Computed values

## Al2Ga2S5Se (C2, monoclinic), -1.5% biaxial strain in the (001) plane
HSE06 results
first-shell Se bond distance (max.): 2.552 angstrom
ε⊥ (normal to the (001) plane): 0.935 %